[r2SCAN] interstitial Cs in amorphous SiO2, charge state q = +1, lowest-energy site per supercell, averaged over supercells (remark: this method missed its lab check; a learned potential made the glass): distance from Cs to its nearest neighbor = 3.23 Å